DFT results

According to RPBE//r²SCAN+rVV10, the etch step (*O)2SiF2 + CF3(g) → (*O)SiF2(CF3) + *O• (CF3• breaking the Si-O back bond, from the Si side) on amorphous SiO2 with a surface F coverage of 4.1 nm⁻² (at a site with one Si that starts bonded to F at 1.56, F at 1.58, O at 1.60 and O at 1.61 Å, whose 1.61 Å bond breaks, 1.45 nm² cell) (remark: not checked against measurements; one patch of a glass that a learned potential made; one site of one small amorphous model; the surface is metastable, as it has a lower form) has an E_ads of the reactant (negative if bound) of 0.14 eV, a relative energy of the product (separated reactants = 0) of 2.90 eV and an E(product) − E(separated reactants) at the best site found of 2.15 eV. At the r²SCAN+rVV10 level, the etch step (*Si)3SiH + Br2(g) → (*Si)3SiBr + HBr(g) (Br2 replacing H) on Si(111) with one H bonded to every outermost Si atom (1.15 nm² cell) (remark: not checked against measurements) shows a reactant adsorption energy before reaction (negative means binding) of -0.32 eV and an E_rxn at the best site found, isolated reactants to isolated products of -2.01 eV. According to RPBE//r²SCAN+rVV10, the reaction NH3(g) → NH2* + H* (dissociative adsorption) at neighbouring atoms of two dimers in one row (bare Ge and bare Ge) on unpassivated, adsorbate-free Si(001) surface, 2×1 (2.36 nm² cell) (remark: not checked against measurements; the adsorbed state is at another site) has a reactant adsorption energy (negative if bound) of -1.09 eV.